{"compound": "KClF6", "space_group": "No. 148", "method": "r²SCAN+D4", "static dielectric constant ε_0": 10.6}
{"compound": "ordered Rb0.5K0.5NaS", "space_group": "No. 99", "method": "r²SCAN+D3(BJ)-ATM", "static dielectric constant ε_0": 7.7}